DFT results

Crystal	Space group	Case	Method	Remark	Result
amorphous Ga-Zn oxide (Ga:Zn = 1:2)	-	metal with a share of the trapped electrons at an O vacancy holding one H (charge -1; with two electrons trapped on metals)	HSE06 ΔSCF on r2SCAN geometries	not checked against measurements; a learned potential made the glass; some sites may ionize in a larger cell; some sites include a lasting rearrangement of the glass; most sites are probably less stable than at charge +1	1σ spread of the Zn 2p core-level binding-energy shift over 6 sites where that atom is Zn 0.42 eV
interstitial hydrogen in amorphous indium gallium oxide (In:Ga = 3:1)	-	180-atom cell, configuration 3	HSE06 hybrid DFT	a learned potential made the glass; not checked against measurements; the RPA puts such levels lower in energy	depth of the (+1/-1) level below the conduction band edge with each charge state at its most stable site and only the hydride counted at -1 -1.30 eV; (+1/-1) charge transition level below the conduction band minimum, between the most stable site of each charge state -1.01 eV
gas-phase reaction IrHF4 → IrF3 + HF	-	-	CCSD(T)//PBE0-D3(BJ)	not checked against measurements; spin-orbit coupling is treated only roughly; a ground state's spin is unsure; the program warned about an electronic state	ΔH(298 K) of reaction 20.6 kJ/mol
reaction RuO(PhEt)* → RuO* + PhEt* on Ru(0001)	-	PhEt: ethylbenzene	rev-vdW-DF2	this method puts whole depositions too far uphill	reaction energy at infinite separation of the adsorbed species -0.44 eV
HfZrO4	Pc	vacancy of O next to a vacancy of O, polar orthorhombic phase, Hf and Zr in alternate (001) planes, charge -1, spin 1/2, on the O site with 2 Hf and 2 Zr at a mean 2.19 Å and the O site with 2 Hf and 2 Zr at a mean 2.19 Å, about C1 symmetry, nucleus: Zr with 6 O at 2.09 to 2.33 Å, 3.44 Å from the atom with the most spin	DD-PBE0 on HSE06 geometries	hardly checked against measurements for such a metal; this charge is never the stable one; the orbital term is left out, and may be large; the isotropic part lacks core polarization	⁹¹Zr dipolar hyperfine term T (A∥ = a_iso + 2T) 1.83 MHz
diamond cubic Si	Fd-3m	Ce on Si's site	DD-RSH-CAM	not checked against measurements	highest thermodynamically stable charge state 1 e; lower end of the stable charge-state range -1 e
α-quartz SiO2	-	carbon-magnesium pair (C(O)–Mg(Si)), charge 0, spin 1, about C1 symmetry, nucleus: Mg with 4 O at 1.84 to 2.21 Å, part of the defect, 2.84 Å from the atom with the most spin	PBEsol on HSE06 geometries	the ground state is unsure; the isotropic part lacks core polarization	isotropic hyperfine constant a(²⁵Mg) -1.85 MHz; magnesium-25 anisotropic HFCC b defined by A∥ = a_iso + 2b -0.23 MHz
Ge-Ge bond cleavage by HF in the germanium cluster model GeH2(OH)-GeH3 in water	-	3 added explicit waters, c(etchant) = 1 mol/L, along the associative path	ωB97M-V/C-PCM//B3LYP-D4	this method missed its lab check; the change with temperature is unreliable; ωB97M-V's barriers for Ge and SiGe are far above those from measured etch rates	base-10 logarithm of the per-bond Eyring rate in s⁻¹ at 80 °C and an etchant concentration of 1 mol L⁻¹ -12.5